Simulation summary

Calculations on NiSc₂GeSi (C2/m) with r2SCAN yield a D(EF) of 0.44 per eV per atom.